Mg8Hg16Cd7SnS32 (space group I-42m), (001) surface by r²SCAN -> γ_surf 0.4 J/m²
Zr2In3(100) surface (space group P4/m, #83) by r2SCAN+rVV10 -> γ_surf 1.5 J/m²
ordered Sc0.5Al0.5N(210) surface (space group Pna2_1, #33) by r²SCAN -> γ_surf 1.9 J/m²
ordered Zr0.25Ti0.75N(201) surface (space group Cmmm, #65) by PBEsol -> γ_surf 1.5 J/m²
ordered Hg0.25Cd0.75Se(210) surface (space group P-43m, #215) by r2SCAN+rVV10 -> γ_surf 0.5 J/m²
coloradoite (mercury(II) telluride), (211) surface plane by r2SCAN+rVV10 -> γ_surf 0.3 J/m²
YRu3Si2(30-31) surface (space group P6/mmm, #191) by PBEsol -> γ_surf 2.2 J/m²
MAX-phase Hf2SnN(0001) surface by PBEsol -> γ_surf 1.6 J/m²
KWN2(112) surface (space group I-42d, #122) by r2SCAN+rVV10 (remark: perhaps lowered by a distortion) -> γ_surf 0.7 J/m²
TiBe4(112) surface (space group I4/mmm, #139) by r²SCAN -> γ_surf 2.3 J/m²
Ni4Al3Si(211) surface (space group Im-3m, #229), spin-unpolarized by r²SCAN -> γ_surf 1.8 J/m²
platinic oxide(0001) surface (space group P6_3mc, #186) by r2SCAN+rVV10 -> γ_surf 0.3 J/m²
ordered Cd0.875Zn0.125Te(210) surface (space group F-43m, #216) by r2SCAN+rVV10 -> γ_surf 0.6 J/m²
LiLa8Ag7O16 (space group P-1), (210) surface by r²SCAN -> γ_surf 0.6 J/m²
MgGa2SiN4(230) surface (space group Pmn2_1, #31) by PBEsol -> γ_surf 1.8 J/m²
lead(II) selenate(021) surface (space group P2_1/c, #14) by r2SCAN+rVV10 -> γ_surf 0.5 J/m²